Calculated properties

Formula	Case	Theory	Remark	Result
first transition state in the aqueous oxidation of the Si-C bond of Si(OSiH3)3-CH3 (a cluster model of a low-k organosilicate) by H2SO5	3 further explicit waters, etchant at 1 mol/L, its parts already together, multistep oxidation; at this point: Si-O forms and 2 H transfers	ωB97M-V/SMD//B3LYP-D4	-	Wiberg bond order between the central Si and the leaving C 0.84; IAO net charge q(Si) of the central atom 1.79 e; net atomic charge of the leaving C from IAO population analysis -0.90 e; bond order (Wiberg) of the nascent Si–O bond 0.24
cubic diamond (C)	Er substitutional	HSE06	not checked against measurements	lower end of the stable charge-state range -1 e
free-standing ZrO$_2$ slab (parent phase: tetragonal P42/nmc, orientation: (100), cation layers: 16)	indices in the a, b, c = 3.6, 3.6, 5.2 Å setting, adsorbate-free	one-shot HSE06 on r²SCAN+rVV10 orbitals and geometries	not checked against measurements; the k-mesh can miss a band edge	mean IE of the two faces 6.63 eV; χ (mean of both faces) 1.50 eV; calculated energy gap (counting any surface states) 5.13 eV
free-standing Hf$_{0.5}$Zr$_{0.5}$O$_2$ slab (parent phase: polar orthorhombic Pca21, orientation: (011), cation layers: 6)	polarization along c, alternating Hf and Zr planes, 1×2 supercell, 1 O²⁻ moved from the negative to the positive surface per 75 Å² cell	r²SCAN+rVV10	not checked against measurements	layer-averaged cation Bader charge (cation layer 1, numbered from the positive face of the polarisation) 2.59 e; layer-averaged cation Bader charge (cation layer 2, numbered from the positive face of the polarisation) 2.65 e; layer-averaged cation Bader charge (cation layer 3, numbered from the positive face of the polarisation) 2.67 e; layer-averaged cation Bader charge (cation layer 4, numbered from the positive face of the polarisation) 2.66 e; layer-averaged cation Bader charge (cation layer 5, numbered from the positive face of the polarisation) 2.66 e; layer-averaged cation Bader charge (cation layer 6, numbered from the positive face of the polarisation) 2.59 e